Simulation summary

At the PBEsol level, a (0001) slab of cobalt (Co) (about 8 Å thick, with Pd for the outermost Co) shows a D(E) averaged from about 0.2 eV below to about 0.2 eV above E_F of 0.992 states/eV per atom, an electron spin polarization in an energy window around E_F of -58.01 % and a maximum site-projected spin moment of 1.704 Bohr magnetons.
According to r2SCAN+D3(BJ), gallium antimonide (GaSb) (I-4m2, #119) has a D(E) averaged from about 0.2 eV below to about 0.2 eV above E_F of 0.354 states/eV per atom and an average band velocity magnitude at E_F of 12.83 10⁵ m/s.
According to PBE, the (010) surface of CoNiB2 (Pmc21) (11.7 Å film) has a D(E) averaged from about 0.2 eV below to about 0.2 eV above E_F of 0.538 states/eV per atom.
At the PBEsol level, the ordered Hf0.5Zr0.5N (11-20) surface (P-6m2, #187) (7.9 Å film) shows a D(E) averaged from about 0.2 eV below to about 0.2 eV above E_F of 0.539 states/eV per atom.
According to PBEsol, a (001) slab of titanium disilicide (TiSi2) (about 7 Å thick, with V for the outermost Si) has a D(E) averaged from about 0.2 eV below to about 0.2 eV above E_F of 1.248 states/eV per atom, an electron spin polarization in an energy window around E_F of -15.56 % and a maximum site-projected spin moment of 1.100 Bohr magnetons.
According to PBE, N3 Nb1 Ta2 (P-62m, #189) has a D(E) averaged from about 0.2 eV below to about 0.2 eV above E_F of 0.044 states/eV per atom.
According to PBE, a sheet of Zr2HfSnTe8 (P2/m) (2 layers) has a D(E) averaged from about 0.2 eV below to about 0.2 eV above E_F of 0.324 states/eV per atom.
At the LDA level, the (111) surface plane of nickel (Ni) (Fm-3m, #225) (16.3 Å film) shows a D(E) averaged from about 0.2 eV below to about 0.2 eV above E_F of 1.883 states/eV per atom, an electron spin polarization in an energy window around E_F of -80.62 % and a maximum site-projected spin moment of 0.653 Bohr magnetons.
At the PBE level, a freestanding sheet of 1T-niobium diselenide (4 layers) shows a D(E) averaged from about 0.2 eV below to about 0.2 eV above E_F of 0.559 states/eV per atom.
According to LDA, a (101) slab of Fe1 Ni1 (about 10 Å thick) has a D(E) averaged from about 0.2 eV below to about 0.2 eV above E_F of 0.973 states/eV per atom, an electron spin polarization in an energy window around E_F of -42.07 % and a maximum site-projected spin moment of 2.608 Bohr magnetons.
At the PBE level, the Ag1 Co2 Cu4 (100) surface (C2/m, #12) (15.8 Å film) shows a D(E) averaged from about 0.2 eV below to about 0.2 eV above E_F of 0.762 states/eV per atom, an electron spin polarization in an energy window around E_F of -60.33 % and a maximum site-projected spin moment of 1.764 Bohr magnetons.
According to PBEsol, the (010) surface of BaN2 (C2/c) (6.5 Å film) has a D(E) averaged from about 0.2 eV below to about 0.2 eV above E_F of 0.528 states/eV per atom.
According to optB86b-vdW, the (100) surface of SnP (I4mm) (11.6 Å film) (remark: doubtful) has a D(E) averaged from about 0.2 eV below to about 0.2 eV above E_F of 0.306 states/eV per atom.
At the PBE level, the C3 N1 Zr4 (11-20) surface (R-3m, #166) (5.0 Å film) shows a D(E) averaged from about 0.2 eV below to about 0.2 eV above E_F of 0.495 states/eV per atom.
According to PBEsol, the rutile iridium oxide (100) surface (9.0 Å film) has a D(E) averaged from about 0.2 eV below to about 0.2 eV above E_F of 0.719 states/eV per atom.
According to LDA, the Cu1 In1 Ni1 (11-20) surface (P3m1, #156) (6.5 Å film) has a D(E) averaged from about 0.2 eV below to about 0.2 eV above E_F of 0.591 states/eV per atom.
According to PBEsol, the (110) surface of TiTaRu2 (P4/mmm) (6.5 Å film) (remark: doubtful) has a D(E) averaged from about 0.2 eV below to about 0.2 eV above E_F of 0.761 states/eV per atom.
At the vdW-DF-cx level, NaY2ScS4 (C2/m) shows a D(E) averaged from about 0.2 eV below to about 0.2 eV above E_F of 0.347 states/eV per atom.
At the PBE level, a (110) slab of indium nitride (InN) (about 8 Å thick) shows a D(E) averaged from about 0.2 eV below to about 0.2 eV above E_F of 0.234 states/eV per atom.
At the LDA level, the Cu1 Ni1 (11-20) surface (P-6m2, #187) (4.9 Å film) (remark: doubtful) shows a D(E) averaged from about 0.2 eV below to about 0.2 eV above E_F of 1.392 states/eV per atom.
At the r²SCAN level, As1 Li1 Si1 Zr1 (P4/nmm, #129) shows a D(E) averaged from about 0.2 eV below to about 0.2 eV above E_F of 0.172 states/eV per atom.
At the RPBE level, Nb1 S4 Sn1 (P2/m, #10) shows a D(E) averaged from about 0.2 eV below to about 0.2 eV above E_F of 0.451 states/eV per atom.
At the r²SCAN level, the Hf1 Nb1 O4 (001) surface (I41/a, #88) (7.8 Å film) shows a D(E) averaged from about 0.2 eV below to about 0.2 eV above E_F of 0.809 states/eV per atom.
According to vdW-DF, the rock-salt zirconium nitride (001) surface (Fm-3m, #225) (11.5 Å film) has a D(E) averaged from about 0.2 eV below to about 0.2 eV above E_F of 0.337 states/eV per atom.
According to vdW-DF-cx, the (110) surface plane of platinum digermanide (PtGe2) (Pnnm, #58) (12.7 Å film) has a D(E) averaged from about 0.2 eV below to about 0.2 eV above E_F of 0.352 states/eV per atom.
At the r²SCAN level, the alpha-iron (110) surface (7.9 Å film) shows a D(E) averaged from about 0.2 eV below to about 0.2 eV above E_F of 0.876 states/eV per atom, an electron spin polarization in an energy window around E_F of -69.72 % and a maximum site-projected spin moment of 2.812 Bohr magnetons.
According to RPBE, the Nb1 O4 Ti1 (100) surface (I-4m2, #119) (5.9 Å film) has a D(E) averaged from about 0.2 eV below to about 0.2 eV above E_F of 0.357 states/eV per atom, an electron spin polarization in an energy window around E_F of 30.59 % and a maximum site-projected spin moment of 0.216 Bohr magnetons.
At the PBE level, the Al2 Ti1 (111) surface (Fm-3m, #225) (10.7 Å film) (remark: doubtful: the cells may differ in a second way, such as a distortion that only some of them made, so their differences needn't come from the stated change) shows a D(E) averaged from about 0.2 eV below to about 0.2 eV above E_F of 1.101 states/eV per atom.
At the r²SCAN level, the Re1 Si1 Ti1 (10-10) surface (P-62m, #189) (7.8 Å film) shows a D(E) averaged from about 0.2 eV below to about 0.2 eV above E_F of 0.703 states/eV per atom.
According to PBE+D3(BJ), a freestanding sheet of ordered In0.5Ga0.5O (P3m1, #156) (1 layer) has a D(E) averaged from about 0.2 eV below to about 0.2 eV above E_F of 0.126 states/eV per atom.
At the PBEsol level, the (101) surface of TiTa2Ru3 (P4/mmm) (8.7 Å film) shows a D(E) averaged from about 0.2 eV below to about 0.2 eV above E_F of 0.766 states/eV per atom.
According to PBE, the (010) surface plane of palladium diselenide (PdSe2) (Pa-3, #205) (12.5 Å film) (remark: doubtful) has a D(E) averaged from about 0.2 eV below to about 0.2 eV above E_F of 0.489 states/eV per atom.